Ta₂As₂P [No. 8] / hybrid DFT (HSE06) / computed E_gap: 0.0 eV
OsPd₈ [No. 139] / hybrid DFT (HSE06) / computed E_gap: 0.0 eV
Zn3P2O8 [P-1], -2.25% uniaxial strain along [010] / hybrid DFT (HSE06) / computed E_gap: 5.3 eV
Ta3Ag [Pm-3n] / vdW-DF-cx / volume per atom: 18 Å³ per atom